First-principles data

compound, space group, functional, remark, bulk elastic modulus [GPa], observed
monoclinic GeO₈Si₂Sn, No. 3, rigid-ion Morse (force field), doubtful: it relaxed to a cell whose proportions differ from the given one's by over 8%, 190, -
cubic As₃Ga₄P, No. 215, PBE+D3, -, 73, -
trigonal N₆NbTi₅, No. 164, PBE, -, 281, -
ringwoodite (magnesium orthosilicate), -, MACE-MPA-0 (machine-learned potential), -, 161, bulk modulus 183 GPa (spinel)
tetragonal Ba₂CaNb₄O₁₂Pb, No. 139, PBEsol, -, 190, -
LaYO2H2, P4/nmm, MACE-MPA-0 (machine-learned potential), -, 108, -
tetragonal Hf₃S₂Se₂Si₄Zr, No. 107, PBEsol, -, 126, -
rhombohedral Al₂GaInP₄, No. 160, PBE, -, 74, -